DFT results

| Formula | Case | Method | Remark | Calculated transition-state band gap at Γ [eV] | Calculated zone-center band gap of the reacted supercell [eV] |
|---|---|---|---|---|---|
| H-containing amorphous SiBCN (8 at.% H, simulated as Si28B24N54C8H10) | reaction Si-N + NH3 → Si-NH2 + H-N of one molecule with one Si-N bond, at one 1.71 Å bond picked for a low transition state, with the attacked Si bonded to 2 N and 1 C, and the leaving N to 3 Si at angles of 112° and 114° to the bond | PBE0-D3(BJ) on r²SCAN+rVV10 geometries | the glass is a bond-switching model; this glass's gap and easiest reactions may be those of defects; the attacked bond doesn't fully break | 4.05 | 4.08 |